formula, symmetry, system, theory, remark, result
BaPtZn, P63/mmc, "La-on-Ba substitution (La_Ba), 1 in 8", r2SCAN+SOC, doubtful, DOS within ~0.4 eV of E_F 0.453 states/eV per atom
Bi3Sb2Se2, P-1, -, DFT (r2SCAN), -, DOS within ~0.4 eV of E_F 0.299 states/eV per atom
KAg3Cl6, Cmmm, -, DFT (PBEsol), -, DOS within ~0.4 eV of E_F 0.362 states/eV per atom
L12 Fe3Ga, Pm-3m, "Cr-on-Ga substitution (Cr_Ga), 1 in 8", SOGGA, doubtful, DOS within ~0.4 eV of E_F 0.792 states/eV per atom; degree of spin polarisation around E_F -18.18 %; net μ_spin per cell 50.14 μ_B; maximum local spin moment 2.291 μ_B